| Compound | Space group | Case | Functional | Remark | Result |
|---|---|---|---|---|---|
| WMoPtAl₉ | P312, No. 149 | point defect v_Al (q = 0) (site 3 of 4), 36-atom cell | DFT-PBEsol | - | density of states within about 0.4 eV of the Fermi level 0.471 states/eV per atom |
| Ge₄C | R3̄m, No. 166 | point defect Sb_Ge (site 3 of 4), 1 in 24 | GFN1-xTB (tight binding) | - | density of states within about 0.4 eV of the Fermi level 0.121 states/eV per atom |
| Sc₂TiZnN | P4/mmm, No. 123 | point defect v_Sc (q = 0), 30-atom cell | DFT (r2SCAN) | - | density of states within about 0.4 eV of the Fermi level 0.635 states/eV per atom |
| TiW2Mo4Al | R-3m | Fe substituting for Mo (next to 1 Al, 3 Ti and 4 W), 1 in 16 | DFT (r2SCAN) | - | density of states within about 0.4 eV of the Fermi level 0.763 states/eV per atom |
| MgSc₂InN | P4/mmm, No. 123 | - | HSE12+SOC | - | density of states within about 0.4 eV of the Fermi level 0.099 states/eV per atom |
| Ta₂TiFe₃As₃ | Amm2, No. 38 | - | MGGAC | - | density of states within about 0.4 eV of the Fermi level 0.636 states/eV per atom; spin polarisation near the Fermi level -3.89 %; largest spin moment on one atom 1.954 μB |
| Y₂PdAu₃Al₄ | P4̄m2, No. 115 | - | hybrid DFT (HSE06) | - | density of states within about 0.4 eV of the Fermi level 0.390 states/eV per atom |
| Ga6N3P2As | Pm | neutral Li interstitial, 24-atom cell | DFT-PBEsol | - | density of states within about 0.4 eV of the Fermi level 0.129 states/eV per atom |
| CaLa2Ru | C2/m | - | hybrid DFT (HSE06) | - | density of states within about 0.4 eV of the Fermi level 0.619 states/eV per atom |
| HfTi3Mo4C8 | P2/m | - | HSE12s | - | density of states within about 0.4 eV of the Fermi level 0.257 states/eV per atom |
| Nb6PtAl | Pm-3 | Sn substituting for Al, 1 in 4 | DFT-PBEsol | - | density of states within about 0.4 eV of the Fermi level 1.142 states/eV per atom |
| SrNi4O8 | R-3m | S substituting for O (site 2 of 2), 1 in 16 | DFT (r2SCAN) | doubtful: the cells may differ in a second way, such as a distortion that only some of them made, so their differences needn't come from the stated change | density of states within about 0.4 eV of the Fermi level 0.417 states/eV per atom; spin polarisation near the Fermi level 67.76 %; net spin moment of the cell 3.996 μB; largest spin moment on one atom 1.417 μB |
| Sc4PdNi2Ag | R-3m | - | vdW-DF3-opt2 | - | density of states within about 0.4 eV of the Fermi level 0.778 states/eV per atom |
| WIr₂Co | Amm2, No. 38 | point defect Mn_Ir (site 3 of 3), 1 in 16 | DFT-PBEsol | - | density of states within about 0.4 eV of the Fermi level 0.685 states/eV per atom; spin polarisation near the Fermi level 1.02 %; largest spin moment on one atom 0.393 μB |
| PdCuZn2 | P4/mmm | neutral Cu-on-Zn antisite, 32-atom cell | N12-SX | - | density of states within about 0.4 eV of the Fermi level 0.268 states/eV per atom |
| HfTa2Nb2C5 | R-3m | neutral Hf vacancy, 40-atom cell | DFT (r2SCAN) | - | density of states within about 0.4 eV of the Fermi level 0.299 states/eV per atom |
| Sc₂PtPd | P4/mmm, No. 123 | point defect Lu_Sc, 1 in 16 | DFT (r2SCAN) | - | density of states within about 0.4 eV of the Fermi level 0.595 states/eV per atom |
| YRh2PtB | P2/m | - | HISS | - | density of states within about 0.4 eV of the Fermi level 0.050 states/eV per atom |
| Rh₄ZnGe₂ | P4/mmm, No. 123 | point defect In_Zn, 1 in 4 | DFT-PBEsol | - | density of states within about 0.4 eV of the Fermi level 0.333 states/eV per atom |
| PdAu₂Sn₄ | P1̄, No. 2 | - | DFT (LDA) | - | density of states within about 0.4 eV of the Fermi level 0.361 states/eV per atom |
| Hf4SSe5Te2 | P3m1 | neutral Hf vacancy (site 2 of 4), 36-atom cell | HSE06+D3(BJ) | - | density of states within about 0.4 eV of the Fermi level 0.077 states/eV per atom |
| VW3 | Immm | - | OFR2 | doubtful: the average over energy may be far from the value at the Fermi level itself, and can even change the other way | density of states within about 0.4 eV of the Fermi level 0.462 states/eV per atom |
| SrAgIn | P31m, No. 157 | point defect Au_Ag (next to 3 In and 6 Sr), 1 in 9 | HSE12s | - | density of states within about 0.4 eV of the Fermi level 0.516 states/eV per atom |
| Hf₂Zr₂C₃ | P1̄, No. 2 | point defect N_C (next to 3 Hf and 3 Zr), 1 in 12 | vdW-DF3-opt1 | - | density of states within about 0.4 eV of the Fermi level 0.350 states/eV per atom |
| TiCu₂ | P6/mmm, No. 191 | point defect Nb_Ti, 1 in 9 | DFT-PBEsol | - | density of states within about 0.4 eV of the Fermi level 0.638 states/eV per atom |
| Ag₄Au₅Cu | P2/m, No. 10 | - | MS-B86bl | - | density of states within about 0.4 eV of the Fermi level 0.269 states/eV per atom |
| ScVF₆ | Fm3̄m, No. 225 | - | DFT (r2SCAN) | doubtful: the run may have ended in a false, metastable or unconverged electronic or spin state | density of states within about 0.4 eV of the Fermi level 0.501 states/eV per atom; spin polarisation near the Fermi level 100 % |
| WTiMo₂Se₈ | Imm2, No. 44 | - | DFT (r2SCAN) | - | density of states within about 0.4 eV of the Fermi level 0.289 states/eV per atom |
| NbWCr2 | P4/mmm | Hf substituting for W, 1 in 8 | DFT (r2SCAN) | - | density of states within about 0.4 eV of the Fermi level 0.707 states/eV per atom |
| Sr₂Ir₃AgSn₄ | P4̄m2, No. 115 | point defect Ag_Sn (q = 0) (site 1 of 3), 30-atom cell | HISS | - | density of states within about 0.4 eV of the Fermi level 0.471 states/eV per atom |
| CoCu6Al | Pmmm | - | hybrid DFT (HSE06) | - | density of states within about 0.4 eV of the Fermi level 0.262 states/eV per atom; largest spin moment on one atom 2.032 μB |
| Ti2WSi2 | P4/mbm | - | r2SCAN+rVV10 | - | density of states within about 0.4 eV of the Fermi level 0.430 states/eV per atom |